DFT results

CSi3Ti5 (#193); r2SCAN meta-GGA; mean interband ε2 from 800 to 2500 nm 27
Ir6LaSn4 (#187); r2SCAN meta-GGA; mean interband ε2 from 800 to 2500 nm 30
Ga2Hf2Ru3 (#12); r2SCAN meta-GGA; mean interband ε2 from 800 to 2500 nm 21
La2P3 (#166); r2SCAN meta-GGA; mean interband ε2 from 800 to 2500 nm 19
CrRh5Pt2 (I4/mmm); r2SCAN meta-GGA; mean interband ε2 from 800 to 2500 nm 76
MoTa5W6 (#71); r2SCAN meta-GGA; mean interband ε2 from 800 to 2500 nm 28
Au2InPd9 (#123); r2SCAN meta-GGA; mean interband ε2 from 800 to 2500 nm 45
La2Ni3P4Pt (#115); r2SCAN meta-GGA; mean interband ε2 from 800 to 2500 nm 29
Sc2Ir2Ga3 (C2/m); r2SCAN meta-GGA; mean interband ε2 from 800 to 2500 nm 30
BBaRu2Sn2 (#123); r2SCAN meta-GGA; mean interband ε2 from 800 to 2500 nm 18
Bi2Sc6V (#189); r2SCAN meta-GGA; mean interband ε2 from 800 to 2500 nm 23
PRuZn (#62); r2SCAN meta-GGA; mean interband ε2 from 800 to 2500 nm 16
Cu3PtSc4 (#166); r2SCAN meta-GGA; mean interband ε2 from 800 to 2500 nm 30
ordered Zr0.125Ti0.875N (#225); r2SCAN meta-GGA; mean interband ε2 from 800 to 2500 nm 8.1
IrLa2Sn2 (#12); r2SCAN meta-GGA; mean interband ε2 from 800 to 2500 nm 23
AuMgZnZr (#216); r2SCAN meta-GGA; mean interband ε2 from 800 to 2500 nm 23
La2N5NbTa (#36); r2SCAN meta-GGA; mean interband ε2 from 800 to 2500 nm 11
HfZr2NiCu2Al3 (Amm2); r2SCAN meta-GGA; mean interband ε2 from 800 to 2500 nm 40
ScW2Al4 (I4/mmm); r2SCAN meta-GGA; mean interband ε2 from 800 to 2500 nm 31
VRu2Zn (Cmcm); r2SCAN meta-GGA; mean interband ε2 from 800 to 2500 nm 40
Li2La2Ge3 (Cmcm); r2SCAN meta-GGA; mean interband ε2 from 800 to 2500 nm 17
Pd5Ga (C2/m); r2SCAN meta-GGA; mean interband ε2 from 800 to 2500 nm 43
Al4H11Th8 (#111); r2SCAN meta-GGA; mean interband ε2 from 800 to 2500 nm 42
Hf2Ni12P7 (P-6); r2SCAN meta-GGA; mean interband ε2 from 800 to 2500 nm 43
Si5V6 (#72); r2SCAN meta-GGA; mean interband ε2 from 800 to 2500 nm 38
Na4ZnCr3O8 (R-3m); r2SCAN+U; mean interband ε2 from 800 to 2500 nm 0.85
In4IrS (#74); r2SCAN meta-GGA; mean interband ε2 from 800 to 2500 nm 15
LaNi2P2 (P4/nmm); r2SCAN meta-GGA; mean interband ε2 from 800 to 2500 nm 30
CoLa2SbZn (#123); r2SCAN+rVV10; mean interband ε2 from 800 to 2500 nm 27
Sr3Ge2Si2 (C2/m); r2SCAN meta-GGA; mean interband ε2 from 800 to 2500 nm 16
MnRuTaTi (#99); r2SCAN meta-GGA; mean interband ε2 from 800 to 2500 nm 19
PdSe6V2 (#12); r2SCAN+rVV10; mean interband ε2 from 800 to 2500 nm 13